Simulation summary

orthorhombic ordered W0.25Mo0.75C (Imm2), (100) face, film thickness 7.2 Å
functional: r²SCAN+SOC
remark: doubtful: it includes the strain energy of another functional's geometry
surface energy: 3.69 J/m2

tetragonal MoGeSi (I4mm), (110) face, film thickness 6.9 Å
functional: DFT-PBEsol
surface energy: 2.16 J/m2

orthorhombic ZnSn2O5 (Cmcm), (001) face, film thickness 10.3 Å
functional: rigid-ion Morse (force field)
surface energy: 1.99 J/m2

cubic cadmium monoxide (Fm-3m), (001) face, film thickness 4.7 Å
functional: DFT-r2SCAN
surface energy: 0.77 J/m2
experiment: CdO (Fm-3m): mean surface energy 0.5 J/m² (rough surface enthalpy from heat of dissolution of powder, heat of solution calorimetry)